Simulation summary

| Crystal | System | Method | Remark | Iridium 4f7/2 electron binding energy below the Fermi level after calibration against a single experimental peak [eV] | Ir 4f7/2 core-level shift with respect to the substrate line [eV] | Ir 4f7/2 CLS in the initial-state approximation, relative to the substrate peak [eV] | Relaxation contribution to the Ir 4f7/2 chemical shift with respect to the substrate peak [eV] |
|---|---|---|---|---|---|---|---|
| Ir(111), with a quarter layer of O in fcc hollows (2×2) | surface Ir atom (bonded to 9 Ir, and to Se of the adsorbate; 1.2 Å below the adsorbate-free surface's top heavy atom) beside intact adsorbed H2Se, coverage 0.98 per nm² | r2SCAN ΔSCF on r2SCAN+rVV10 geometries | its lab check passed, but had no case like this | 60.47 | -0.33 | -0.48 | 0.15 |